We ran scalar-relativistic CCSD(T) on a two-atom system of uncharged La and Re in free space (lowest state identified, atoms colliding head-on, vs. initial relative kinetic energy) (remark: not checked against measurements; lacks spin-orbit coupling, which matters here) and found that its distance of closest approach r0 at E = 1 eV is 1.861 angstrom, its distance of closest approach r0 at E = 3 eV is 1.795 angstrom, its distance of closest approach r0 at E = 10 eV is 1.657 angstrom, its distance of closest approach r0 at E = 30 eV is 1.478 angstrom and its distance of closest approach r0 at E = 100 eV is 1.241 angstrom.

When an isolated pair of neutral Lu and Pb atoms (lowest electronic state found, head-on collision, by centre-of-mass energy) is calculated with scalar-relativistic PBE0 (remark: not checked against measurements; lacks spin-orbit coupling, which matters here), the distance of closest approach r0 at E = 1 eV is 2.200 angstrom, the distance of closest approach r0 at E = 3 eV is 2.078 angstrom, the distance of closest approach r0 at E = 10 eV is 1.847 angstrom, the distance of closest approach r0 at E = 30 eV is 1.582 angstrom and the distance of closest approach r0 at E = 100 eV is 1.281 angstrom.

We ran scalar-relativistic CCSD(T) on a two-atom system of uncharged Os and Tl in free space (lowest state identified, atoms colliding head-on, vs. initial relative kinetic energy) (remark: not checked against measurements; lacks spin-orbit coupling, which matters here; less sure, as one determinant describes the pair poorly) and found that its distance of closest approach r0 at E = 1 eV is 2.116 angstrom, its distance of closest approach r0 at E = 3 eV is 2.011 angstrom, its distance of closest approach r0 at E = 10 eV is 1.819 angstrom and its distance of closest approach r0 at E = 30 eV is 1.579 angstrom.

When a two-atom system of uncharged Lu and Ta in free space (lowest state identified, atoms colliding head-on, vs. initial relative kinetic energy) is calculated with scalar-relativistic ωB97M-V (remark: not checked against measurements), the distance of closest approach r0 at E = 300 eV is 0.969 angstrom, the distance of closest approach r0 at E = 1000 eV is 0.748 angstrom and the distance of closest approach r0 at E = 3000 eV is 0.571 angstrom.